Simulation summary

| compound | space group | case | method | remark | surface energy γ [J m-2] |
|---|---|---|---|---|---|
| tetragonal TiMoVO₆ (titanium molybdenum vanadium oxide) | No. 102 | (100) surface plane, 4.7 Å thick film | PBEsol | - | 1.0 |
| Y6GaAs2 | P-62m | (10-10) surface, 6.8 Å film | r2SCAN+SOC | doubtful: it includes the strain energy of another functional's geometry | 0.8 |
| CdZn4SeTe4 | Imm2 | (100) surface, 8.6 Å film | BEEF-vdW | doubtful: it includes the strain energy of another functional's geometry | 0.3 |
| LiAlTe2 | I-42d | (110) surface, 20.2 Å film | PBEsol | - | 0.4 |
| CaPtZnAl2 | I4mm | (100) surface, 12.4 Å film | r2SCAN+rVV10 | - | 1.4 |
| cubic V₃Ru intermetallic | No. 225 | (110) surface plane, 10.4 Å thick film | HISS | doubtful: it includes the strain energy of another functional's geometry | 3.2 |
| trigonal AuAg₂In intermetallic | No. 164 | (112̄0) surface plane, 9.1 Å thick film | PBEsol | - | 0.7 |
| tetragonal CsKS (cesium potassium sulfide) | No. 129 | (100) surface plane, 10.1 Å thick film | HSEsol | doubtful: it includes the strain energy of another functional's geometry | 0.2 |
| tetragonal Zr₄VN₄ (zirconium vanadium nitride) | No. 87 | (101) surface plane, 7.6 Å thick film | PBEsol | - | 2.5 |
| tetragonal RuCuAl₃ intermetallic | No. 107 | (110) surface plane, 4.4 Å thick film | MACE-MPA-0 (machine-learned potential) | - | 1.3 |
| monoclinic Sr₂NiGe₂ (strontium nickel germanide) | No. 12 | (010) surface plane, 4.3 Å thick film | HSE06 | doubtful: it includes the strain energy of another functional's geometry | 0.6 |
| hexagonal CaHgSn intermetallic | No. 186 | (101̄0) surface plane, 8.3 Å thick film | r2SCAN | - | 1.0 |
| rhombohedral CaMgAu₂ intermetallic | No. 166 | (112̄0) surface plane, 7.0 Å thick film | mBEEF | doubtful: it includes the strain energy of another functional's geometry | 0.8 |
| rhombohedral FeCu₂Al₄ intermetallic | No. 166 | (0001) surface plane, 6.6 Å thick film | PBEsol+SOC | - | 1.6 |
| orthorhombic MnNi₅ intermetallic | No. 65 | (010) surface plane, 20.9 Å thick film | HSEsol | doubtful: it includes the strain energy of another functional's geometry | 2.5 |
| rhombohedral Sr₂LaRh intermetallic | No. 160 | (112̄0) surface plane, 4.1 Å thick film | HSE03 | doubtful: it includes the strain energy of another functional's geometry | 0.4 |